DFT results

Formula, Symmetry, Theory, Magnetic moment [μB per atom]
CuSi₂P₃, No. 144, r²SCAN, 0.0
Sn₄Cs₂Se₉, No. 1, r2SCAN+rVV10, 0.0